Calculated properties

La3BeTiS7 (P6_3) | r2SCAN with independent particles and HSE06's gap | high-frequency dielectric constant ε_∞ in the independent-particle approximation 7.08 | photovoltaic efficiency limit for an absorber thickness of 30 nm 12.1 % | α at λ = 589 nm 2.40 per μm